Simulation summary

zinc-blende CuCl | rev-vdW-DF2 (remark: not checked against measurements; has imaginary modes) | harmonic formation enthalpy at 298 K relative to solid Cu and gaseous Cl₂ at 1 bar: -0.491 eV per atom
w-Al₀.₆₇Sc₀.₃₃N with Ca at 6.25% of the metal sites and charge-balancing vacancies at 2.08% of the N sites, zero stress, one Al₂₉Sc₁₆Ca₃N₄₇ special quasirandom structure (SQS) | r²SCAN (remark: not checked against measurements) | a: 3.320 Å | lattice constant c: 4.986 Å
TiNF(a) → TiF(a) + N(a) step on the TiN(100) slab with a terminating layer of N and Ti atoms | RPBE//rev-vdW-DF2 (remark: this method puts whole depositions too far uphill) | reaction energy for separately adsorbed reactants and products: 2.79 eV
Ti/h-BN free-standing monolayer with a pentagon-heptagon grain boundary, tilt angle 21.8°, homoelemental B-B bonds (one Ti atom) | r2SCAN+rVV10 (remark: not checked against measurements; assumes that the spin changes freely) | permeation barrier through the sheet from the upper side, relative to the adsorption site where the atom lands: 2.33 eV | through-sheet diffusion barrier from below, starting at the landing site: 2.41 eV
the gas-phase reaction MoCl5(OSiMe3) → MoCl5 + OSiMe3 | a collision-limit estimate on ωB97M(2)//PBE0-D3(BJ) (remark: not checked against measurements) | upper limit of log10 k∞ (k∞ in s⁻¹) at 200 °C: -9.9 | upper limit of log10 k∞ (k∞ in s⁻¹) at 300 °C: -4.7 | upper limit of log10 k∞ (k∞ in s⁻¹) at 400 °C: -1.0
cleavage of the GaH₂–Cl bond in gas-phase GaH₂Cl | ωB97M-V//ωB97X-D3(BJ) (remark: not checked against measurements) | BDE(0 K): 4.55 eV
zinc-blende BP (space group F-43m), Sb on P's site, neutral | r²SCAN | Sb displacement from the ideal lattice site: 0.00 Å
hydroxylated tetragonal SrTiO3(001), SrO-ended, with 3.3 OH that bridge two Sr and 3.3 lattice OH per nm², band of the bend of OH bonded to two Sr and Ti (the higher in wavenumber of 2 such; 4 modes per cell), 1.2 nm² cell | rev-vdW-DF2 (remark: not checked against measurements; the real surface's full reconstruction is left out) | IR band intensity per simulation cell (electric field along the surface normal): 1.3 km/mol
amorphous phase of In-Ga-Zn-O with 3:1:1 cation stoichiometry, O atom (bonded to 4 In and 1 Zn; 3.76 Å from the defect) at interstitial H (charge -1; as a hydroxyl; nearest metals Zn at 2.3 Å, Zn at 2.4 Å, Ga at 2.5 Å, Ga at 2.6 Å and In at 2.6 Å) | r²SCAN (remark: not checked against measurements; a learned potential made the glass; it may ionize in a larger cell; metals trap two of the electrons, and in HSE06 such forms are almost never as stable as charge +1; without the cell's charged background, about 0.2 eV higher per unit of positive charge; with the core hole its sign may differ) | initial-state O 1s core-level shift (CLS) from the mean O binding energy in the defect-free film: -0.44 eV | ΔEB(O 1s, initial state) with respect to the same site in the defect-free cell: 0.13 eV
gas-phase abstraction MoO2(acac)2 + H → MoO2(CH3C(O)CHC(CH2)O)(acac) + H2, acac: acetylacetonate | transition-state theory with Eckart tunneling on PW6B95-D3(BJ)//ωB97X-D3(BJ) (remark: not checked against measurements) | log10 of the bimolecular rate constant in cm³/(molecule·s) at 100 °C (high-pressure limit): -13.3 | log10 of the bimolecular rate constant in cm³/(molecule·s) at 200 °C (high-pressure limit): -12.8 | log10 of the bimolecular rate constant in cm³/(molecule·s) at 300 °C (high-pressure limit): -12.5 | log10 of the bimolecular rate constant in cm³/(molecule·s) at 400 °C (high-pressure limit): -12.2
hydroxylated β-Ga₂O₃(010) surface with 5.8 terminal and 5.8 bridging OH groups per nm², surface O atom (bonded to H and Ga, and to Ga of the adsorbate; donating an H bond to O; 0.4 Å below the adsorbate-free surface's top heavy atom; one of 2 alike) beside the adsorbed product of the step (O)2GaEt* + H2O → (O)2Ga(OH)* + C2H6 (earlier: GaEt3 binds at O-H and loses Et as C2H6, then the grafted group loses Et as C2H6 to another O-H), θ = 0.73 nm⁻² | r2SCAN on r2SCAN+rVV10 geometries (remark: the product may have lower forms) | atoms-in-molecules (AIM) charge on O in the ground state: -1.30 e | Bader charge of O with the core hole (hole charge included): -0.86 e
amorphous InGaZnO4 (cooled at 270 K/ps), Ga atom (bonded to 4 O; 3.42 Å from the defect) at interstitial H (charge +1; as a hydroxyl; nearest metals Zn at 2.6 Å, In at 2.6 Å, In at 2.7 Å, Ga at 3.4 Å and Ga at 3.4 Å) | r²SCAN (remark: not checked against measurements; a learned potential made the glass; without the cell's charged background, about 0.2 eV higher per unit of positive charge; with the core hole its sign may differ) | initial-state Ga 1s core-level shift (CLS) from the mean Ga binding energy in the defect-free film: -0.23 eV | ΔEB(Ga 1s, initial state) with respect to the same site in the defect-free cell: 0.00 eV
Ti in place of one Mo atom 1.4 Å below the Mo(100) surface | rev-vdW-DF2 (remark: this method missed its lab check on pure metals) | Ti-for-Mo substitution energy vs. solid titanium and molybdenum: -0.56 eV | solute segregation energy (zero at the corresponding site 4.6 Å deep, negative where this site is more stable): 0.00 eV
isolated slab with 8 metal-atom layers built from bulk ferroelectric Pca21 Hf₀.₅Zr₀.₅O₂ in the (011) orientation, polar axis c, Hf and Zr in alternate planes, at +3% biaxial strain, bare, faces named by its polarization as cut | HSE06 on r2SCAN+rVV10 geometries (remark: not checked against measurements; the film left that phase as it relaxed, and what it became depends on the search; the k-mesh can miss a band edge) | surface ionization energy at the positive end of the polarization: 7.00 eV | IE of the P⁻ face: 7.01 eV | electron affinity (positive polarization face): 1.62 eV | depth of the conduction band minimum below the vacuum level of the negative polar face: 1.62 eV | calculated band gap (counting any surface states): 5.39 eV
bare Ge(100) slab with p(2×2) dimer buckling, Si atom (in H8NSi3; bonded to 3 H and N; Si-N 1.75 Å) of reacted trisilylamine (split into H8NSi3 (on Ge) and H (on Ge)), θ = 0.78 nm⁻² | PBEsol ΔSCF on r2SCAN+rVV10 geometries (remark: not checked against measurements; other products may be lower) | Si 2p3/2 binding energy shift relative to Si bonded to 3 H and N in gas-phase SiH₃(NSi₂H₆): -1.15 eV
near-interfacial V_Si center in a Si₄O₅N₂-on-Si(001) stack, 5.0 Å from interface 2 into the Si, bonded to 4 Si atoms | TASK (remark: one site in one model; one charge is only metastable; the same calculation in HSE06 missed its lab check) | +2/+1 trap level above the silicon valence band edge: -0.38 eV
gas-phase dissociative electron attachment e⁻ + SiCp → Si + Cp⁻ | ωB97M-V//ωB97X-D3(BJ) (remark: not checked against measurements) | minimum energy thermochemically required for the reaction at 0 K: 1.30 eV
formation of HBr* and OH* from H₂O* and Br* on the (001) facet of β-Mo₂N terminated by both molybdenum and nitrogen | harmonic transition-state theory on optB88-vdW//rev-vdW-DF2 (remark: the same calculation in rev-vdW-DF2 missed its lab check on barriers; only an estimate, as no saddle converged) | lg(kf/s⁻¹) at 200 °C, site-normalised, unit coverages: -2.5 | lg(kf/s⁻¹) at 300 °C, site-normalised, unit coverages: 0.2 | lg(kf/s⁻¹) at 400 °C, site-normalised, unit coverages: 2.1
Ru(0001) with adsorbed RuOF₃ | detailed balance with unit sticking on rev-vdW-DF2 (remark: this method missed its lab check on binding energies) | base-10 logarithm of the desorption rate constant in s⁻¹ at 200 °C: -28.7 | base-10 logarithm of the desorption rate constant in s⁻¹ at 300 °C: -20.5 | base-10 logarithm of the desorption rate constant in s⁻¹ at 400 °C: -14.7
third transition state in the aqueous cleavage of the Si-N bond of Si(NH2)2(OH)-NHSiH3 (a cluster model of silicon nitride) by HO2⁻ (keeping its O-O bond), 3 further explicit waters, etchant at 1 mol/L, associative path; at this point: Si-N breaks | ωB97M-V/SMD//B3LYP-D4 | Si(central)–N(leaving) Wiberg index: 0.21 | IAO partial charge of the central Si: 1.76 e | partial charge on the leaving nitrogen from intrinsic atomic orbital analysis: -0.97 e
Si-site Ni at the (110) twin boundary in NiSi (MnP structure type), interface area per antisite atom A = 0.68 nm² | r²SCAN (remark: not checked against measurements; the fracture surfaces are metastable) | E_seg(free surface) − E_seg(interface) per antisite atom in the Rice-Wang model, with E_seg negative if bound and the most stable site on either fracture surface: 0.40 eV | change in the work of separation per unit area for an antisite atom at its lowest-energy site on either of the two fracture surfaces: 0.09 J/m2 | surface segregation energy E_seg^surf relative to the antisite in bulk NiSi, antisite at its most stable site on either fracture surface (negative if bound): -0.63 eV
AlMe2Cl adsorbed on bare monoclinic HfO2(-111), molecular adsorption, coverage 0.76 nm⁻² | ωB97M-V//r2SCAN+rVV10 (remark: not checked against measurements; counts from the monomer, though the vapour can be largely dimers) | adsorption energy, negative when adsorption is favourable: -3.00 eV
amorphous Ta₂O₅ surface bearing 4.7 OH groups per nm², reaction [C2H5O]* + MoO2Cl2 → Cl* + [C2H5O]MoO2Cl at a full inhibitor layer of ethanol (bound by EtOH + OH* → C2H5O* + H2O; 4.7 per nm²), less one molecule per cell,, 1.27 nm² supercell, gas pressure 10 Pa | transition-state theory on r2SCAN+rVV10 (remark: not checked against measurements; in the adsorbed product the ligand only bridges to the surface; no saddle was found; one patch of a glass that a learned potential made; the products lie above the transition state; the slab has a lower form; with estimated vibrations) | log10 of the net turnover frequency in s⁻¹ at 250 °C, neglecting competing reactions: 3.8 | log10 of the net turnover frequency in s⁻¹ at 400 °C, neglecting competing reactions: 3.8 | log10 of the net turnover frequency in s⁻¹ at 550 °C, neglecting competing reactions: 3.3
bare Ir(111) slab, C atom (bonded to H, 2 C and Zr; one of 5 alike) of intact adsorbed ZrCp(NMe2)3, θ = 0.98 nm⁻² | r2SCAN ΔSCF on r2SCAN+rVV10 geometries (remark: its lab check passed, but had no case like this; at best metastable, as a reacted form is lower; the hole is probably overscreened in this small cell; a charge-transfer final state, so the main line may lie higher) | binding energy of the C 1s photoemission line (zero at the Fermi level, calibrated using one measured line): 285.00 eV
cubic rocksalt (B1) GaN with 4.17% antimony substitution on the cation sublattice, zero stress, one Ga₄₆Sb₂N₄₈ special quasirandom structure (SQS) | r2SCAN+rVV10 (remark: not checked against measurements; an electronic state is unsure) | a: 4.250 Å
amorphous Al₂O₃ bearing 7.2 OH groups per square nanometer, C atom (bonded to 3 H and Si; one of 3 alike) of intact adsorbed SiMe3(OEt), θ = 0.90 nm⁻² | r2SCAN on r2SCAN+rVV10 geometries (remark: one small patch, and a learned potential made the glass; the surface is metastable, as it has a lower form) | atoms-in-molecules (AIM) charge on C in the ground state: -0.68 e | Bader charge of C with the core hole (hole charge included): -1.41 e | change in adsorbate Bader electron population from the ground state to the core-hole state (overestimates electron transfer): 0.07 | initial-state C 1s CLS range over like atoms (max − min): 0.26 eV
the aqueous cleavage of the Si-O bond of SiF3-OSiH3 (a cluster model of SiO2) by HF with acetic acid, 3 further explicit waters, etchant at 1 mol/L, its parts already together, associative path | ωB97M-V/SMD//B3LYP-D4 (remark: this method missed its lab check) | effective activation Gibbs energy at 25 °C (maximum rise above the lowest preceding minimum, reactants included): 28.0 kJ mol⁻¹ | lg(k/s⁻¹) per bond from Eyring theory at 25 °C and c(preassociated etchant) = 1 mol/L: 7.9
Ga-Zn-O in the amorphous phase (Ga:Zn at. ratio 5:1), Ga atom (bonded to 5 O; 3.51 Å from the defect) at an O vacancy holding one H (charge +1; as H on metal; the missing O was bonded to 3 Ga; nearest metals Ga at 1.8 Å, Ga at 2.2 Å, Ga at 2.4 Å, Ga at 3.3 Å and Ga at 3.5 Å) | LAK on r2SCAN geometries (remark: such values missed their lab check; a learned potential made the glass; the sign means little, as η is near 1) | C_Q(⁷¹Ga): -8.4 MHz
strontium–lutetium neutral-atom pair in isolation, different orbitals for different spins, lowest state found | scalar-relativistic r2SCAN | expectation value of S² at a separation of 0.8 Å: 0.76 | expectation value of S² at a separation of 0.9 Å: 0.76 | expectation value of S² at a separation of 1 Å: 0.75 | expectation value of S² at a separation of 1.1 Å: 0.75 | expectation value of S² at a separation of 1.2 Å: 0.75 | expectation value of S² at a separation of 1.3 Å: 3.76
gas-phase reaction BFCl2 → BCl2 + F | r2SCAN-D4//PBE0-D3(BJ) (remark: not checked against measurements) | DH_298 (bond dissociation enthalpy): 671.6 kJ mol⁻¹
amorphous Zn2SiO4, reaction Si-O + HF → Si-F + H-O of one molecule with one Si-O bond, lowest found in a search over such bonds | rev-vdW-DF2 on r2SCAN+rVV10 geometries (remark: the same calculation in r2SCAN+rVV10 missed its lab check on reaction energies; a learned potential made the glass; the search is unsure in glasses with a metal) | ΔE_rxn (vs. free molecule + empty glass, negative = favourable): -0.88 eV
amorphous phase of In-Ga-Zn-O with 2:3:1 cation stoichiometry, O atom (neighbours Zn at 1.95 Å (which has 4 O), In at 2.09 Å (4 O), In at 2.14 Å (5 O), In at 2.24 Å (7 O); 3.15 Å from the defect) at an O vacancy (charge +1; the missing O was bonded to 2 In, 1 Ga and 1 Zn; nearest metals Zn at 1.6 Å, In at 1.9 Å, In at 2.4 Å, Ga at 2.6 Å and Ga at 3.7 Å) | HSE06 on r2SCAN geometries (remark: not checked against measurements; a learned potential made the glass; it may ionize in a larger cell; this form is never the stable one in HSE06) | isotropic hyperfine interaction constant of the ¹⁷O nucleus: -66.7 MHz | ¹⁷O hyperfine principal value (smallest in magnitude): -56.1 MHz | ¹⁷O HFC tensor principal value of intermediate magnitude: -56.4 MHz | largest-magnitude ¹⁷O A-tensor principal component: -87.6 MHz